Simulation summary

We ran G0W0+BSE on monoclinic BaSrScNbO6 (Cm) (-0.5% biaxial strain parallel to (001)) and found that its binding energy of the lowest direct exciton is 0.559 eV and its refractive index at 589 nm with excitons is 2.226.
We ran SevenNet-l3i5 (machine-learned potential) on BaMgCu2 (R3m) and found that its lowest optical phonon at the zone centre (negative if imaginary) is 59.21 cm⁻¹.
When trigonal GaAl3N2P2 (P3m1) is calculated with HSE06, the volume is 15.3 Å³/atom.
When tetragonal Ti2FeH2 (titanium iron hydride) (I4/mmm) is calculated with PET-OMat-S (machine-learned potential), the formation energy is -0.41 eV/atom.
We ran PET-OMat-S (machine-learned potential) on triclinic MgZnCdGe3As6 (P1) and found that its transverse speed of sound in a polycrystal is 2.344 km/s and its elastic Debye temperature is 265.2 K.
When rhombohedral CdSnAsSb (R3m) (ε_[0001] = +3%, uniaxial) is calculated with PBEsol, the volume is 31.5 Å³/atom.
When orthorhombic Ru2ZrN (ruthenium zirconium nitride) (Cmmm) is calculated with PBEsol (remark: without LO-TO splitting), the highest zone-center phonon frequency is 535 cm-1.
When CaZrCu2 (P4/mmm) (on the lattice of CaZrIr2) is calculated with HSE06 (remark: doubtful), the mean Fermi velocity is 4.154 10⁵ m/s.
When cubic intermetallic Cu7Al (Fm-3m) is calculated with PET-OMat-S (machine-learned potential), the volume is 12.1 Å³/atom.
We ran HSE06 on tetragonal intermetallic Mg6GaSn (P4/mmm) and found that its formation energy is -0.11 eV/atom.
When trigonal CsK2F3 (cesium potassium fluoride) (P-3m1) is calculated with DD-RSH-CAM, the theoretical band gap is 11.59 eV.
We ran PBEsol on RuCoNiAl3 (P4mm) (+2% biaxial strain in the (110) plane, other dimensions held) (remark: without LO-TO splitting) and found that its highest zone-center phonon frequency is 364 cm-1.
When orthorhombic Al3TaO7 (aluminum tantalum oxide) (C2221) is calculated with HSE06 (remark: doubtful), the hole mass (harmonic mean over directions) is 2.911 m_e.
We ran PBEsol on monoclinic In3PAsSb (Cm) and found that its bulk modulus is 53 GPa.
We ran MACE-MPA-0+D3(BJ) (machine-learned potential) on AlInSi2S6 (Cm) (+2.4% uniaxial strain along [100]) and found that its lowest optical phonon at the zone centre (negative if imaginary) is 49.72 cm⁻¹.
When orthorhombic Ba4BiCl5 (barium bismuth chloride) (Immm) is calculated with r2SCAN+D3(BJ)-ATM, the static dielectric constant is 9.0.